First-principles data

Crystal & Symmetry & Case & Method & Theoretical band gap E$_g$ [eV] \\
\hline
VO & P4/nmm & +1.5% shear strain between [100] and [001] & r2SCAN & 0.0 \\
Mg$_3$N$_3$Ta & Cmcm & - & HSE12 & 0.2 \\